First-principles data

CsKV2N4 [I-4m2] by WC => mixing enthalpy with respect to Fd-3m CsVN2 and Fd-3m KVN2 -1.871 meV/atom
ordered Cs0.25K0.75VN2 [P-4m2, no. 115] by MACE-MPA-0 (machine-learned potential) (remark: doubtful: the cell and its end members may not have kept one structure) => mixing enthalpy with respect to Fd-3m CsVN2 and Fd-3m KVN2 3.019 meV/atom